DFT results

At the CCSD(T)//ωB97X-D3(BJ) level, the gas-phase dissociative ionization e⁻ + Me2C=CH2 → CH3C(CH2)2 + H⁺ + 2 e⁻ (parent molecule: isobutene) shows a 0 K thermochemical threshold energy of 17.39 eV.